Calculations on TbAu2In (Fm-3m) with PBEsol yield a cell parameter a of 6.898 Å, a density of 13.51 g cm⁻³ and a ⟨d_NN⟩ of 2.987 Å. In experiments on it, a = 6.913 Å (Heusler type, 298 K, cubic cell doubled relative to CsCl cell).

With PBEsol, we obtain for CoTiNi2Ge4 (cobalt titanium nickel germanide) (Pm, No. 6) (+3% equibiaxial strain in (100)) a cell parameter a of 5.240 Å, a b of 3.690 Å, a unit-cell edge length c of 5.907 Å, a density of 7.481 g cm⁻³, a ⟨d_NN⟩ of 2.386 Å and a minimum first-shell coordination distance d_min of Co of 2.349 Å.